Simulation summary

| Formula | Space group | Functional | Result |
|---|---|---|---|
| SiGe | P3m1 | GFN1-xTB (tight binding) | shear modulus (Hill average) 38.02 GPa; Young's modulus (Hill average) 97.80 GPa; elastic constant C11 133.1 GPa; elastic constant C12 53.07 GPa; elastic constant C13 42.53 GPa; elastic constant C33 143.3 GPa |
| Hg2Cd2S3Se | Pmm2 | HSE06 | calculated smallest direct gap 0.999 eV; median energy of the optical transitions 5.887 eV |
| Pd5 Rh3 | I-4m2 | r2SCAN | density of states within about 0.2 eV of the Fermi level 1.882 states/eV per atom |
| Mg1 O6 P2 | P-31m | HSE06 | calculated smallest direct gap 8.797 eV; shear modulus (Hill average) 124.0 GPa; Young's modulus (Hill average) 305.7 GPa; elastic constant C11 541.6 GPa; elastic constant C12 162.7 GPa; elastic constant C13 55.17 GPa |